MS-B86bl predicts that a (001)-oriented slab of Rb (about 11 Å thick, with sodium in place of the outermost rubidium) has a work function of 2.42 eV.
r2SCAN meta-GGA gives the (11-20) face of V2NAs (P6_3/mmc) (film 4.6 angstroms in thickness) a mean distance to the nearest neighbour of 2.057 Å, a distance between the film's outermost nuclei of 3.736 Å and a shortest distance between two atoms of 1.855 Å.
HISS gives a neutral vacancy on the aluminum sublattice (6-fold site) in Co2AgCu2Al5 (Cm) (30 atoms/cell) (remark: doubtful: the average over energy may be far from the value at the Fermi level itself, and can even change the other way) a density of states within about 0.4 eV of the Fermi level of 0.254 states/eV per atom.
r2SCAN meta-GGA gives NbSiSb (P4/nmm) a formation energy of -0.46 eV per atom.
DFT (PBEsol) predicts that the (110) surface of La5Au (P4/mmm) (5.3 Å film) has a calculated band gap of 0.00 eV.
GAM predicts that bismuth replacing tellurium in CdGa2Se2Te2 (C2) (sublattice concentration 1/10) (remark: doubtful) has a calculated widest gap near the Fermi level of 0.390 eV.
r2SCAN meta-GGA predicts that the (0001) face of Zr3N2 (R-3c) (film 5.2 angstroms in thickness) has a surface energy of 2.55 J/m².
PBEsol+D3 gives a neutral fluorine interstitial defect in Si7CGe6 (R3) (28 atoms/cell) (remark: doubtful) a calculated widest gap near the Fermi level of 0.485 eV.
DFT (PBEsol) predicts that the (001) surface of Ti5Mo (P-1) (6.6 Å film) has a surface energy of 1.98 J/m².
HLE17 gives a neutral carbon interstitial defect in Yb4Bi3 (I-43d) (28 atoms/cell) a density of states within about 0.4 eV of the Fermi level of 0.589 states/eV per atom.
HSE06 hybrid DFT predicts that a neutral Ca vacancy in a sheet of Sr2CaI6 (45-atom cell, from the pure elements) has a formation energy of 7.09 eV.
r2SCAN meta-GGA gives Sn3Bi6Sb2As (C2/m) (remark: doubtful: the cell and its end members may not have kept one structure) an energy of mixing from SnBi2Sb and SnBi2As in the R-3m structure of 4.626 meV/atom.
r2SCAN meta-GGA predicts that magnesium replacing nickel in L12 Ni3Fe (sublattice concentration 1/24) (remark: doubtful) has a net spin moment of the cell of 40.13 μB.
LAK gives SrTlO2Br (P2_1/m) a calculated smallest direct gap of 2.800 eV.
MACE-MPA-0 (machine-learned potential) gives the (110) face of Sc2RuSn (P4/mmm) (film 4.5 angstroms in thickness) a surface energy of 1.16 J/m².
r2SCAN meta-GGA gives Bi substituting for Te in Ge2SeTe (R3m) (1 in 7) a lattice constant a of 4.026 Å, a lattice constant c of 22.15 Å, a mean distance from the doped site to its 6 nearest neighbours of 2.995 Å and a change in volume per atom of 0.866 %.
HSE06 hybrid DFT gives the (001) face of CdAs2 (P4_12_12) (film 5.1 angstroms in thickness) an electron affinity of 3.15 eV.
r2SCAN meta-GGA gives a neutral technetium-on-lithium antisite defect in LiTcF6 (Fm-3m) (32 atoms/cell) a mean outward shift of the defect site's first shell of neighbours of -0.062 Å and a largest shift of a host atom of 0.062 Å.
DFT-LDA predicts that the (11-20) face of ordered Ag3In0.5Al0.5 (R-3) (film 3.8 angstroms in thickness) (remark: doubtful: it includes the strain energy of another functional's geometry) has a surface energy of 1.21 J/m².
HSE06 hybrid DFT gives MgBeZn2Te4 (P3m1) a formation energy of -0.64 eV per atom.
HSEsol gives Ba6Mg2In (Fmmm) a calculated band gap of 0.00 eV.
PET-OMAD-S (machine-learned potential) gives SnBGe10 (P1) (dopants on nearby sites) an interaction energy of the pair (negative for attraction) of 0.083 eV.
r2SCAN meta-GGA predicts that a nanosheet of TiMo4S8Se2 (remark: doubtful) has an ionization potential of 5.92 eV.
HSE06 hybrid DFT predicts that a neutral As vacancy (next to 3 Al and 1 In) in InAl5N4As2 (R3) (48-atom cell, from the pure elements) (remark: doubtful: it includes the strain energy of another functional's geometry) has a formation energy of 2.39 eV.